{"compound": "reaction Ru(acac)2(CO)2* → Ru(CH3C(O)CC(CH3)O)(acac)(CO)2* + H* on Ru/Si-terminated CsCl-type RuSi(110)", "system": "acac: acetylacetonate", "method": "harmonic transition-state theory on rev-vdW-DF2", "remark": "this method missed its lab check on barriers", "log10 kf(400 °C) in s⁻¹": 6.3}
{"compound": "the aqueous cleavage of the Ga-N bond of GaF2(H2O)-NHGa(OH)2(H2O) (a cluster model of GaN) by water", "system": "3 further explicit waters, in pure water, hydrolysis", "method": "PBE0-D3(BJ)/SMD//B3LYP-D4", "remark": "this method missed its lab check; includes the metal's uptake of water; the metal may hold too few waters; forms with a further bridge, which can be much lower, were left out", "ΔGRC relative to isolated reactants (T = 25 °C) [kJ mol⁻¹]": -9.5, "Gibbs energy of the activated complex for gallium–nitrogen bond rupture minus that of the isolated reactants at 25 °C [kJ mol⁻¹]": 45.2, "relative Gibbs energy of the post-reaction complex (25 °C, separated reactants as zero) [kJ mol⁻¹]": -27.2}
{"compound": "TMS-functionalized α-cristobalite SiO2(101) with 2.4 O-TMS and 2.4 OH per nm²", "system": "surface O atom (bonded to H and Si, and to Si of the adsorbate; 3.3 Å below the adsorbate-free surface's top heavy atom) beside intact adsorbed SiCl2, areal coverage of 0.61 per square nanometer", "method": "r2SCAN ΔSCF on r2SCAN+rVV10 geometries", "remark": "its lab check passed, but had no case like this; one of several forms of this termination; at best metastable, as a reacted form is lower", "O 1s BE (vs. E_vac of the adsorbate-free surface, one-point calibration to experiment) [eV]": 538.95, "XPS chemical shift of O 1s from the substrate component [eV]": 1.68, "initial-state O 1s chemical shift referenced to the substrate signal [eV]": 1.84, "O 1s XPS shift due to final-state effects, measured from the substrate's own peak [eV]": -0.16}
{"compound": "Hdmap adsorbed on Al/Cu-terminated η2-CuAl(001) (axes b < c < a)", "system": "Hdmap: 1-dimethylamino-2-propanol", "method": "rev-vdW-DF2", "minimum adsorbate–surface O–Al distance [Å]": 1.98, "minimum adsorbate–surface N–Al distance [Å]": 2.30, "C–C bond length in the adsorbate [Å]": 1.52, "C-O bond length of the adsorbed species [Å]": 1.46, "r_max(C–N), adsorbate-internal bonds [Å]": 1.49}
{"compound": "CoCp2 adsorbed on bare TiN(111), ending in Ti", "system": "coverage 1.08 × 10¹⁴ cm⁻², molecular state", "method": "vdW-DF2", "remark": "the same calculation in r2SCAN+rVV10 missed its lab check; partly dissociated, with a bond stretched by over 18%", "E_slab+ads − E_slab − E_ads,free [eV]": -4.29}
{"compound": "sinoite (disilicon dinitride oxide)", "system": "vanadium substitutional on Si, charge -1, spin 1, about C1 symmetry, nucleus: Si with 1 O at 1.64 Å and 3 N at 1.67 to 1.74 Å, 3.2 Å from the atom with the most spin", "method": "HSE06", "remark": "the isotropic part lacks core polarization", "smallest-magnitude principal value of the ²⁹Si hyperfine tensor [MHz]": -9.65, "median-magnitude eigenvalue of A(²⁹Si) [MHz]": -10.1, "²⁹Si principal hyperfine coupling constant of largest magnitude [MHz]": -12.3}
{"compound": "amorphous Ga-Zn oxide (Ga:Zn = 2:1)", "system": "O atom (of those within 4 Å) whose 1s level changes most at an O vacancy (charge +2)", "method": "r2SCAN with half a core hole", "remark": "such values missed their lab check; a learned potential made the glass; some sites include a lasting rearrangement of the glass", "O K-edge onset for O bonded to 3 Ga (σ = 0.25 Mb, 1 eV broadening, calibrated to expt. ZnO peak, avg. of 9 sites) [eV]": 532.78, "mean O K-edge onset energy of the 3 sites coordinated by 3 Ga and 1 Zn (at a cross section of 0.25 Mb, 1 eV broadening, aligned to the experimental ZnO peak) [eV]": 532.82, "mean O K-edge onset energy of the 3 sites coordinated by 1 Ga and 3 Zn (at a cross section of 0.25 Mb, 1 eV broadening, aligned to the experimental ZnO peak) [eV]": 532.26, "normalized first moment of the O K-edge absorption spectrum over 528–548 eV (1 eV broadening, calibrated to the measured ZnO peak, 34-site average) [eV]": 539.10, "centre of gravity of the oxygen K-edge X-ray absorption from 528 to 548 eV, with 1 eV broadening and the energy scale set by the measured ZnO peak, smallest of 34 site values [eV]": 538.62, "spectral centre of mass of the O K-edge absorption (528 to 548 eV, 1 eV smearing, calibrated using the measured peak of ZnO, maximum among 34 sites) [eV]": 539.59}
{"compound": "hydroxylated wurtzite ZnO(10-10), with 3.0 terminal OH, 3.0 bridging OH and 3.0 H2O per nm²", "system": "reaction O-H* + GaMe3 → O-GaMe2* + CH4 (first ligand exchange), 1.34 nm² cell", "method": "transition-state theory on r2SCAN+rVV10", "remark": "this method missed its lab check on barriers", "log10(rate/s⁻¹) per free site from the gas at 1 Torr, 200 °C": 4.0, "log10(rate/s⁻¹) per free site from the gas at 1 Torr, 300 °C": 3.4, "log10(rate/s⁻¹) per free site from the gas at 1 Torr, 400 °C": 2.9, "log10 of the rate coefficient in s⁻¹ for crossing the barrier out of the adsorbed state at 100 °C": 4.7, "log10 of the rate coefficient in s⁻¹ for crossing the barrier out of the adsorbed state at 200 °C": 6.5, "log10 of the rate coefficient in s⁻¹ for crossing the barrier out of the adsorbed state at 300 °C": 7.6}
{"compound": "clean InAs(001)-β2(2×4)", "system": "reaction Zn(CH3)2(g) → ZnCH3* + CH3* (dissociative adsorption; ZnCH3 goes to the As atom and CH3 to the In atom) at a threefold atom at the trench's edge and the dimer atom that it bears (bare In and bare As), 2.96 nm² surface cell", "method": "r2SCAN+rVV10", "remark": "this method missed its lab check on barriers", "activation barrier from the adsorbed state [eV]": 0.41, "transition state energy with respect to the isolated reactants [eV]": -0.44, "reverse barrier [eV]": 0.55, "max(Ej − Ei) over all states i and later states j of the reaction path [eV]": 0.41}
{"compound": "monoclinic zirconia", "system": "N substitutional on O, O site with 3 Zr ligands, mean bond length 2.09 Å, net spin moment 1 μB when the charge is +2 and 0 μB when it is +1, metastable geometry at charge +1", "method": "r2SCAN", "remark": "it has rearranged away from the named sites; one charge is never the lowest (negative U); the host also self-traps holes; such energies were too low in their lab check", "vertical valence-band-to-defect transition energy, initial charge +2 [eV]": 2.60}
{"compound": "a-InGaZnO (In:Ga:Zn = 3:2:1)", "system": "Ga atom (bonded to 6 O; 3.04 Å from the defect) at interstitial H (charge +1; as a hydroxyl; nearest metals In at 2.4 Å, In at 2.6 Å, Ga at 3.0 Å, In at 3.1 Å and In at 3.3 Å)", "method": "LAK on r2SCAN geometries", "remark": "such values missed their lab check; a learned potential made the glass", "nuclear quadrupole coupling constant C_Q of ⁷¹Ga [MHz]": -17.4}
{"compound": "diamond-cubic germanium", "space_group": "Fd-3m", "system": "complex of substitutional C and substitutional S, at the measured lattice, charge +1, spin 1/2, about C3v symmetry, nucleus: Ge with 4 Ge at 2.44 to 2.50 Å, 3.9 Å from the atom with the most spin, mean of 6 alike", "method": "HSE06", "remark": "the isotropic part lacks core polarization", "⁷³Ge isotropic HF parameter a [MHz]": -4.41, "b(⁷³Ge) (hyperfine tensor with A∥ = a + 2b) [MHz]": -0.46}
{"compound": "Si(001)-(2×1) slab with the remaining surface sites passivated by hydrogen", "system": "band of the Si-Ge stretch of GeH3 bonded to Si (mixed with the motion of the slab's own bonds; 2 modes per cell) at the reacting site after the step Ge2H6(g) → GeH3* + GeH3* (at the two atoms of one dimer (bare Si and bare Si)), cell area 2.4 nm²", "method": "r2SCAN+rVV10", "remark": "not checked against measurements; the product may have lower forms; less sure, as it couples to atoms that were held", "infrared intensity per cell for polarization perpendicular to the surface [km/mol]": 0.0}
{"compound": "amorphous In-Zn oxide (In:Zn = 1:5)", "system": "O atom (bonded to 1 In and 3 Zn; 2.84 Å from the defect) at interstitial H (charge -1; as a hydroxyl; nearest metals Zn at 2.3 Å, Zn at 2.3 Å, Zn at 2.6 Å, In at 2.6 Å and In at 2.6 Å)", "method": "LAK on r2SCAN geometries", "remark": "such values missed their lab check; a learned potential made the glass; metals trap two of the electrons, and in HSE06 such forms are almost never as stable as charge +1", "¹⁷O C_Q [MHz]": -2.73}
{"compound": "heterobilayer of PtSSe over SnS2, stacked AbC BaC, with atomic planes Se, Pt, S from the bottom up in the upper layer", "system": "stacking sequence read from the bottom up, capital letters denote anions, lattice-matched by strain", "method": "rev-vdW-DF2", "remark": "not checked against measurements", "electrostatic potential offset between vacuum plateaus (top minus bottom) [mV]": -835.4, "rigid-layer shear mode frequency [cm-1]": 15.9, "interlayer breathing mode frequency in the rigid-layer approximation [cm-1]": 27.3}
{"compound": "the reaction HCOOH* → HCO* + OH* on Mo(321) precovered with 9.0 CO per nm²", "system": "1.11 nm² cell", "method": "r2SCAN+rVV10//rev-vdW-DF2", "remark": "not checked against measurements; the surface itself rearranges; the layer rearranges into a higher form than its reference, and a lower one may exist; the layer has a lower arrangement that the search missed; the search may have missed a lower arrangement of the layer", "reaction energy at infinite separation of the adsorbed species [eV]": -1.26}
{"compound": "hafnium silicate", "space_group": "I4_1/amd", "system": "vanadium substitutional on Si", "method": "DD-RSH-CAM", "remark": "less sure for a partly filled d or f shell; this method missed its lab check", "trap level Et − Ev (0/+) [eV]": 3.58, "trap depth Ec − Et (0/+) [eV]": 5.32, "trap level Et − Ev (-/0) [eV]": 4.71, "trap depth Ec − Et (-/0) [eV]": 4.18, "trap level Et − Ev (2-/-) [eV]": 7.60, "trap depth Ec − Et (2-/-) [eV]": 1.29}
{"compound": "Al(CH3)3 adsorbed on Al/Sc-terminated Al3Sc(111) precovered with 3.0 (Cp) per nm²", "system": "2.03 nm² cell", "method": "optB88-vdW//rev-vdW-DF2", "remark": "the same calculation in rev-vdW-DF2 missed its lab check on clean surfaces; the surface itself rearranges; may include a further rebuilding of the surface", "chemisorption or physisorption energy (negative if bound) [eV]": -0.70}
{"compound": "a-InGaZnO (In:Ga:Zn = 2:1:3)", "system": "In atom (bonded to 4 O; 3.95 Å from the defect) at an O vacancy (charge +2; the missing O was bonded to 3 In and 1 Ga; nearest metals In at 2.2 Å, In at 2.3 Å, In at 2.5 Å, Ga at 2.6 Å and Ga at 3.1 Å)", "method": "r2SCAN", "remark": "such values missed their lab check, which had only other elements; a learned potential made the glass", "indium-115 quadrupolar coupling C_Q [MHz]": 273, "EFG asymmetry parameter η": 0.61}
{"compound": "O2* splitting into 2 O* on Ir(111) precovered with 1.9 hfac per nm²", "system": "1.61 nm² cell, hfac: hexafluoroacetylacetonate", "method": "RPBE//rev-vdW-DF2", "energy barrier for the surface reaction from the adsorbed initial state [eV]": 0.12, "reverse activation barrier from the separately adsorbed products [eV]": 2.25}
{"compound": "heavily bismuth-doped AlN (P63mc, 2.78% of the nitrogen replaced, 1.3×10²¹ dopant atoms/cm³)", "system": "periodic dopants in charge state q = 0, undoped lattice parameters from r2SCAN, w/o SOC", "method": "HSE06 on r2SCAN geometries", "remark": "not checked against measurements", "shift caused by doping in the lowest of the levels split from the top of the valence band [eV]": -0.167, "SW of the lowest VBM sublevel [%]": 86, "ΔE on doping of the 2nd-lowest split VBM level [eV]": 1.735, "Bloch spectral weight of the second level of the split VBM in order of increasing energy [%]": 7}
{"compound": "niobium", "space_group": "Im-3m", "system": "isolated [110] nanowire with a diameter of 1.54 nm, made, periodic cell containing 48 atoms", "method": "r2SCAN", "remark": "magnetic here, unlike the bulk, perhaps spuriously", "average relaxation-induced bond strain with respect to the ideal as-cut geometry [%]": -1.8, "maximum transverse internuclear separation d_max in the wire [Å]": 14.6}
{"compound": "TiCp(NMe2)3 adsorbed on bare C54-TiSi2(001)", "system": "coverage 0.64 per nm², intact", "method": "r2SCAN+rVV10", "remark": "partly dissociated, with a bond stretched by over 18%; the thin slab distorts; the surface is metastable, as it has a lower form; at best metastable, as a reacted form is lower in r2SCAN+rVV10; a bond of the surface opens", "work function change upon adsorption [eV]": -0.48}
{"compound": "the gas-phase ligand exchange GeH4 + Al(CH3)2Cl → GeH3Cl + AlH(CH3)2", "method": "transition-state theory with Eckart tunneling on ωB97M-V//ωB97X-D3(BJ)", "remark": "not checked against measurements", "log10 k at 100 °C (high-pressure limit, k in cm³ molecule⁻¹ s⁻¹)": -28.2, "log10 k at 200 °C (high-pressure limit, k in cm³ molecule⁻¹ s⁻¹)": -25.1, "log10 k at 300 °C (high-pressure limit, k in cm³ molecule⁻¹ s⁻¹)": -23.0, "log10 k at 400 °C (high-pressure limit, k in cm³ molecule⁻¹ s⁻¹)": -21.4}